DFT results

Task: estimate the DFT (PBE) result for a sheet of CuBr.
Answer: mean electron mass 0.42 electron masses

Task: estimate the DFT-LDA result for orthorhombic NiCu (Cmmm) (remark: doubtful).
Answer: density of states within about 0.2 eV of the Fermi level 0.888 states/eV per atom